Calculated properties

NH2/NH-terminated β-Si3N4(0001) (6.0 NH2 nm⁻², 6.0 NH nm⁻²), band of the bend of NH bonded to two Si (mixed with the rock of NH2 bonded to Si; the lower in wavenumber of 2 such; one mode per cell) at the reacting site before the step N-MoF5* + N2H4 → N-MoF4(NHNH2)* + HF (earlier: MoF6 binds at N-H and loses F as HF; one surface proton had also moved), cell covering 1.5 square nanometres; r2SCAN+rVV10 (remark: not checked against measurements); infrared intensity (per cell, field normal to the surface) 0.2 km/mol
pristine Mo(110) slab, band of the Mo-C stretch of C bonded to three Mo, O and Ru (one mode per cell) at the reacting site after the step Ru(dmbd)(CO)3 → Ru(dmbd)(CO)2* + CO* (dmbd = 2,3-dimethylbutadiene), cell covering 1.1 square nanometres; PBEsol (remark: not checked against measurements; the product may have lower forms); infrared intensity (per cell, field normal to the surface) 0.5 km/mol
SiO2(101) (α-cristobalite, 4.9 single silanols/nm²), band of the O-H stretch of hydrogen-bonded OH bonded to Si (the higher in wavenumber of 2 such; one mode per cell) at the reacting site after the step Sn-O-H* + HfCl4 → Sn-O-HfCl3* + HCl (earlier: SnCl4 binds at O-H and loses Cl as HCl, then H2O replaces the grafted group's Cl with OH, releasing HCl (three times)), cell covering 1.6 square nanometres; r2SCAN+rVV10 (remark: not checked against measurements; the product may have lower forms); infrared intensity (per cell, field normal to the surface) 120 km/mol
pristine W(110) slab, band of the C-O stretch of CO bonded to Mo (the 2nd highest in wavenumber of 3 such; one mode per cell) at the reacting site after the step Mo(CO)6 → Mo(CO)5* + CO*, cell covering 1.1 square nanometres; PBEsol (remark: not checked against measurements; the product may have lower forms); infrared intensity (per cell, field normal to the surface) 0.1 km/mol
pristine Rh(111) slab, band of the antisymmetric deformation of CH3 bonded to N (the higher in wavenumber of 2 such; 2 modes per cell) at the reacting site before the step NMe2* + H* → HNMe2 (earlier: HNMe2 dissociates at a bond to H), cell covering 1.0 square nanometres; r2SCAN+rVV10 (remark: not checked against measurements); infrared intensity (per cell, field normal to the surface) 4.0 km/mol
Si(110):H with one H on every atop site, band of the bend of SiH bonded to three Si (4 modes per cell) at the reacting site after the step Si-H* + SiMe3(NMe2) → Si-SiMe3* + HNMe2, cell covering 1.3 square nanometres; rev-vdW-DF2 (remark: not checked against measurements; the product may have lower forms); infrared intensity (per cell, field normal to the surface) 2.4 km/mol
α-Al2O3(0001) surface without adsorbates, band of the antisymmetric Al-O stretch of O bonded to three Al and Hf (mixed with the Al-O stretch of O bonded to three Al and Hf; Hf-O stretch of O bonded to three Al and Hf; the lower in wavenumber of 2 such; one mode per cell) at the reacting site before the step HfCl3* → HfCl2* + Cl* (earlier: HfCl4 dissociates at its bond to Cl), cell covering 1.4 square nanometres; PBEsol (remark: not checked against measurements; other bonds also changed, which the equation doesn't show); infrared intensity (per cell, field normal to the surface) 81 km/mol
bare GaN(10-10), band of the symmetric Si-C stretch of CH3 bonded to Si (one mode per cell) at the reacting site after the step SiMe3(NMe2) → SiMe3* + NMe2*, 1.0 nm² cell; PBEsol (remark: not checked against measurements; the product may have lower forms; rough, from few k-points); infrared intensity (per cell, summed over both in-plane directions) 93 km/mol
TiN(111) (1 ML NH on the next-layer N sites), band of the Mo-N stretch of N bonded to Mo and three Ti (mixed with the symmetric Ti-N stretch of N bonded to Mo and three Ti; one mode per cell) at the reacting site after the step N-H* + MoO2Cl2 → N-MoO2Cl* + HCl, cell covering 0.9 square nanometres; r2SCAN+rVV10 (remark: not checked against measurements; an idealized termination; the product may have lower forms); infrared intensity (per cell, field normal to the surface) 80 km/mol
(2×1)-reconstructed Ge(100) surface with each dimer capped by one OH and one H and all OH on the same side of the row, band of the rock of CH3 bonded to N (the 2nd highest in wavenumber of 3 such; 3 modes per cell) at the reacting site after the step O-H* + Hf(NMe2)4 → O-Hf(NMe2)3* + HNMe2, cell covering 1.3 square nanometres; PBEsol (remark: not checked against measurements; another conformer than in r2SCAN+rVV10; the product may have lower forms); infrared intensity (per cell, field normal to the surface) 2.4 km/mol
hydroxylated monoclinic HfO2(-111) with terminal and bridging OH densities of 2.3 and 2.3 nm⁻² respectively, band of the symmetric C-F stretch of CF bonded to C and two F (mixed with the skeletal bend at C bonded to C and two O; C-C stretch of C bonded to C and two O; one mode per cell) at the reacting site after the step OH* + CF3COOH → O2CCF3* + H2O, cell covering 1.3 square nanometres; PBEsol (remark: not checked against measurements; the product may have lower forms); infrared intensity (per cell, field normal to the surface) 13 km/mol
Si0.5Ge0.5(100) with each dimer bearing OH at its Si end and H at its Ge end, on alternating sides from dimer to dimer along the row, band of the symmetric Si-C stretch of CH3 bonded to Si (mixed with the symmetric Si-O stretch of O bonded to two Si; the lower in wavenumber of 2 such; one mode per cell) at the reacting site after the step O-H* + SiMe3(NMe2) → O-SiMe3* + HNMe2, cell covering 1.2 square nanometres; rev-vdW-DF2 (remark: not checked against measurements; one random arrangement of the alloy; the product may have lower forms); infrared intensity (per cell, field normal to the surface) 0.3 km/mol
Y2O3(111) (bixbyite, hydroxylated, 3.1 bridging OH/nm²), band of the O-H stretch of OH bonded to three Y (one mode per cell) at the reacting site before the step O-H* + SiMe3(NMe2) → O-SiMe3* + HNMe2, cell covering 1.9 square nanometres; PBEsol (remark: not checked against measurements); infrared intensity (per cell, field normal to the surface) 7.5 km/mol
amorphous InGaZnO4 with 6.9 OH/nm², band of the Si-Cl stretch of Cl bonded to Si (the lower in wavenumber of 2 such; one mode per cell) at the reacting site after the step O-Si(SiCl3)Cl2* + H2O → O-Si(SiCl3)Cl(OH)* + HCl (earlier: Si2Cl6 binds at O-H and loses Cl as HCl; SiCl3 = trichlorosilyl), cell covering 1.2 square nanometres; rev-vdW-DF2 (remark: not checked against measurements; one small patch, and a learned potential made the glass; the product may have lower forms); infrared intensity (per cell, field normal to the surface) 13 km/mol
pristine Ru(0001) slab, band of the bend of CH bonded to two C and Ru (the 7th highest in wavenumber of 7 such; one mode per cell) at the reacting site after the step C5H5* → C5H4* + H* (earlier: Cp is adsorbed alone), cell covering 1.0 square nanometres; r2SCAN+rVV10 (remark: not checked against measurements; the product may have lower forms); infrared intensity (per cell, field normal to the surface) 0.0 km/mol